Simulation summary

We ran LDA on PbH<sub>3</sub>Cl (Cmc2<sub>1</sub>) (remark: doubtful: it includes the strain energy of another functional's geometry) and found that its formation energy is 0.04 eV atom⁻¹.